DFT results

transition-state theory on RPBE//r2SCAN+rVV10 run on α-cristobalite SiO₂(101) with a single-silanol density of 4.9 nm⁻², reaction O-Si(OMe)3* + H2O → O-Si(OH)(OMe)2* + MeOH (co-reactant's ligand exchange; following O-H* + Si(OMe)4 → O-Si(OMe)3* + MeOH; the grafted Si is bonded to one O of the surface), periodic cell with a 1.63 nm² cross section (remark: r2SCAN+rVV10 missed its lab check on barriers; a higher saddle may lie on the way) finished: decadic logarithm of the unimolecular rate constant (s⁻¹) for reaction of the adsorbed complex at 300 °C = -2.8, decadic logarithm of the unimolecular rate constant (s⁻¹) for reaction of the adsorbed complex at 400 °C = -0.8